Simulation summary

Crystal  Functional  Interfacial energy γ [J/m^2]
Er in contact with AlSb(110)  r2SCAN meta-GGA  -1.46
Lu on Si(110)  r2SCAN meta-GGA  -1.47